Calculated properties

At the r2SCAN+rVV10 level, Ag₃TaTe₄ in #215 (temperature: 300) shows a κ_L,c(300 K) from DFT (r2SCAN) + phonon BTE of 2.24 W/(m·K).
At the hybrid DFT (HSE06) level, CdBe₅Se₆ in #157 shows a formation energy per atom of -0.87 eV per atom.
According to DFT (r2SCAN), the (001) surface of YGeSiH₄BrF₂ in #10 has a surface formation energy of 0.01 J m⁻².
At the r2SCAN+rVV10 level, the (111) surface of Ag₂Sn₂Te₃ in #14 (remark: perhaps lowered by a distortion) shows a surface formation energy of 0.35 J m⁻².
According to DFT (PBEsol), Sc3ZnO in Pm-3m has a G of 82 GPa and an E-modulus of 197 GPa.
At the r2SCAN+rVV10 level, MgCd2Sb6 in F222 shows a G of 15 GPa and an E-modulus of 40 GPa.
According to DFT (r2SCAN), Ca₂Th₄P₅ in #164 has a lowest Drude plasma frequency in any crystal direction of 1.33 eV, a largest principal value of the plasma frequency tensor of 3.58 eV, an intraband plasma frequency for a-axis polarisation of 3.58 eV, a b-axis plasma frequency of 3.58 eV, an ω_p (E ∥ c) of 1.33 eV and a √⟨v_F²⟩ of 4.31 10⁵ m/s.
According to hybrid DFT (HSE06), Sr₈Bi₆PaSbO₂₄ in #2 has a volume of 15.4 Å³/atom.
At the Boltzmann equation in PET-OMat, on a structure that the potential relaxed and DFT didn't level, CoMn₄O₅ in #46 (temperature: 300) shows a mean phonon thermal conductivity κ_ph at 300 K from the Peierls-Boltzmann equation with a learned interatomic potential of 6.25 W/(m·K), a largest principal value of the lattice thermal conductivity tensor at 300 K (machine learning interatomic potential, phonon BTE) of 8.31 W/(m·K), a lowest principal lattice thermal conductivity (LTC) at 300 K from a phonon BTE calculation with a machine learning potential (MLP) of 4.55 W/(m·K), a max-to-min anisotropy ratio of the phonon thermal conductivity at 300 K from BTE calculations with a machine-learned force field of 1.83, a mean phonon thermal conductivity κ_ph at 300 K for isotopically pure material (Boltzmann transport, machine-learned force field) of 6.25 W/(m·K) and an average fractional linewidth Γ/ω at T = 300 K from the phonon BTE with an ML potential of 1.86 %.
According to DFT (r2SCAN), MgZr2B4C in R-3m has a G of 137 GPa and an E-modulus of 331 GPa.
According to DFT (r2SCAN), Be₂BPN₄ in #7 (temperature: 300) has a r2SCAN-BTE phonon thermal conductivity at 300 K, maximised over all directions of 211.78 W/(m·K), an average LTC at 300 K excluding isotope scattering, from r2SCAN Boltzmann transport calculations of 204.93 W/(m·K), a τ_4ph⁻¹/τ_tot⁻¹ for heat-carrying modes (r2SCAN-BTE, T = 300 K) of 1.5 %, a phonon mean free path at which the normalized cumulative κ_L reaches 0.5 (BTE with r2SCAN, T = 300 K) of 219.2 nm, a κ_L along a at 300 K (BTE, r2SCAN) of 190.49 W/(m·K) and a κ_ph(300 K) parallel to b from the Peierls–Boltzmann equation at the r²SCAN level of 197.57 W/(m·K).
According to DFT (r2SCAN), SrLu₂H₄O₂ in #164 has a volume of 12.8 Å³/atom.
According to DD-RSH-CAM with spin-orbit coupling, LiAl3SiSb2 in P3m1 has an offset of the lowest direct gap above the band gap calculated with DD-RSH-CAM of 0.88 eV.
According to hybrid DFT (HSE06), MgTe9 in C2 has a computed smallest direct gap of 1.25 eV.
At the DFT (r2SCAN) level, the (331) surface of NbFeSb in F-43m (no spin) (remark: may be polar) shows a surface formation energy of 2.23 J m⁻².
At the DFT (r2SCAN) level, Lu₂FeCo₃ in #212 shows a magnetic moment of 0.95 Bohr magnetons per atom.